Relaxed structures from a DFT study of the gas-phase reaction CoCp2 + Si(NH2)4 → Co(NH2)Cp + Si(NH2)3(cyclo[CHCHCHCHCH]); second reactant: a molecular model of an amino group, surface modeled: silicon nitride

They can include metastable forms and fragments. Learned potentials proposed many of the starting structures.

A free molecule (5 C, 1 Co, 7 H and 1 N atoms, quartet), relaxed in ωB97X-D3(BJ):
14
pbc="F F F"
Co 0.829 0.415 0.269
C -1.394 -0.175 0.357
H -1.985 -0.179 1.273
C -1.186 0.944 -0.494
H -1.616 1.937 -0.363
C -0.325 0.536 -1.559
H -0.01 1.15 -2.404
C -0.01 -0.843 -1.356
H 0.618 -1.459 -2.001
C -0.67 -1.276 -0.174
H -0.612 -2.274 0.261
N 1.89 0.408 1.748
H 1.72 -0.111 2.596
H 2.751 0.927 1.848

The products' complex (10 C, 1 Co, 18 H, 4 N and 1 Si atoms, doublet), relaxed in ωB97X-D3(BJ):
34
pbc="F F F"
Co -1.728 0.315 1.092
C -2.996 0.124 2.736
H -2.741 0.441 3.747
C -2.756 -1.181 2.18
H -2.263 -2.011 2.687
C -3.217 -1.177 0.849
H -3.139 -2 0.139
C -3.742 0.132 0.571
H -4.162 0.459 -0.381
C -3.662 0.91 1.757
H -3.982 1.945 1.872
C 1.516 -0.538 -1.775
H 0.766 -1.306 -2.026
C 2.919 -1.015 -1.733
H 3.265 -1.88 -1.163
C 3.709 -0.162 -2.443
H 4.796 -0.219 -2.539
C 2.864 0.859 -3.053
H 3.22 1.681 -3.678
C 1.57 0.617 -2.702
H 0.706 1.208 -3.015
N 2.06 1.295 0.238
H 2.804 1.364 -0.442
H 2.355 1.614 1.146
Si 0.91 0.019 0.065
N -0.74 0.596 -0.557
H -1.076 0.118 -1.383
H -0.681 1.584 -0.793
N 0.908 -1.616 0.628
H 0.635 -1.906 1.55
H 1.28 -2.373 0.08
N 0.069 0.545 1.765
H 0.301 0.029 2.605
H 0.231 1.526 1.975
